According to DD-PBE0, fluorine substituting for oxygen in amorphous InGaZnO4 with a low density of 5.24 g/cm³ (in place of an O atom that was bonded to Ga at 1.82 and 1.89 Å and Zn at 2.03 Å, Fermi level at the bottom of the conduction band, with 1/2 F2 and 1/2 O2 as references) (remark: a learned potential made the glass; not checked against measurements; one site in one model) has a formation energy (charge +1) of -0.20 eV.
According to PBEsol Born charges, the cell's unreacted O-H bonds (4, held in place) around the step O-H* + Mo(NtBu)2(NMe2)2 → O-Mo(NtBu)2(NMe2)* + HNMe2 on α-cristobalite SiO2(101) with 4.9 single silanols per nm² (1.6 nm² cell) (remark: not checked against measurements; the product may have lower forms; rough, from few k-points) has a summed infrared intensity of their stretches (after the step, field normal to the surface) of 13 km/mol.
According to r2SCAN on r2SCAN+rVV10 geometries, a surface Ru atom (bonded to H and 9 Ru, and to S of the adsorbate; 0.1 Å above the adsorbate-free surface's top heavy atom) beside the adsorbed product of the step EtSH → SEt* + H* (EtSH dissociates at a bond to H) on bare Ru(0001) slab (surface concentration Γ = 0.99 nm⁻²) (remark: the product may have lower forms) has a Bader charge of Ru (ground state) of 0.12 e and a Bader charge of Ru (with the core hole, counting its charge) of -0.19 e.
According to optB88-vdW//rev-vdW-DF2, the reaction Mo(CH2CHCH2)Cp(CO)* → Mo(CH2CHCH2)(CO)* + (Cp)* on Mo(110) (remark: the same calculation in rev-vdW-DF2 missed its lab check; DFT didn't follow the whole path) has an activation barrier from the adsorbed reactant of 0.98 eV.